Simulation summary

DFT-r2SCAN gives Pb7S2Se2Te3 (space group P-1) a harmonic mean of the directional hole effective masses of 0.135 m₀.